First-principles data

Formula & Space group & Case & Functional & Calculated band gap [eV] \\
\hline
Be4Si3CN8 & C2 & -3.6% uniaxial strain along [001], other dimensions held & B3LYP & 5.64 \\